Computed values

formula & space group & case & theory & remark & result \\
\hline
Nb3W & R-3m & neutral W vacancy, 32-atom cell & OFR2 & - & electronic DOS in a window of about ±0.4 eV centered on the Fermi energy 1.142 states/eV per atom \\
Mo3Se3I & R-3 & point defect I_Mo⁰, 28-atom supercell & HSEsol & - & electronic DOS in a window of about ±0.4 eV centered on the Fermi energy 0.234 states/eV per atom \\
Ag-Cu compound Ag3Cu2 & R-3m & point defect V_Cu⁰, 35-atom supercell & r2SCAN+rVV10 & - & electronic DOS in a window of about ±0.4 eV centered on the Fermi energy 0.272 states/eV per atom \\
Hf-Ta-Cr-Al compound HfTa2Cr8Al & P3m1 & - & r2SCAN+SOC & - & electronic DOS in a window of about ±0.4 eV centered on the Fermi energy 0.716 states/eV per atom \\
zirconium tantalum sulfide Zr2TaS6 & - & point defect V_Zr⁰ in a sheet, 27-atom supercell & mBEEF & doubtful & electronic DOS in a window of about ±0.4 eV centered on the Fermi energy 0.377 states/eV per atom \\
yttrium zinc selenide Y4ZnSe3 & I4/mmm & point defect Cl_Se (site 1 of 2), substituted fraction x = 1/12 & DFT (PBEsol) & - & electronic DOS in a window of about ±0.4 eV centered on the Fermi energy 0.456 states/eV per atom \\
Ba2SrAu & P4/mmm & La substituting for Ba, 1 in 16 & DFT (r2SCAN) & - & electronic DOS in a window of about ±0.4 eV centered on the Fermi energy 0.992 states/eV per atom \\
titanium carbide Ti2C & Pnma & - & BEEF-vdW & - & electronic DOS in a window of about ±0.4 eV centered on the Fermi energy 0.726 states/eV per atom \\
Sc8As4S3 & C2/m & point defect As_S⁰ (site 1 of 2), 30-atom supercell & r2SCAN+SOC & - & electronic DOS in a window of about ±0.4 eV centered on the Fermi energy 0.388 states/eV per atom \\
PtSeTe & C2/m & - & DFT (r2SCAN) & - & electronic DOS in a window of about ±0.4 eV centered on the Fermi energy 0.332 states/eV per atom \\
Cr4AlTe8 & F-43m & - & DFT (PBEsol) & - & electronic DOS in a window of about ±0.4 eV centered on the Fermi energy 0.334 states/eV per atom; spin polarization near EF 65.16 %; Hill-averaged shear modulus GH 11.04 GPa; Young's modulus E in the Hill approximation 30.33 GPa; elastic tensor component C11 57.27 GPa; elastic tensor component C12 31.57 GPa \\
rhodium gallium sulfide Rh5GaS8 & I-4m2 & - & DFT (r2SCAN) & - & electronic DOS in a window of about ±0.4 eV centered on the Fermi energy 0.585 states/eV per atom \\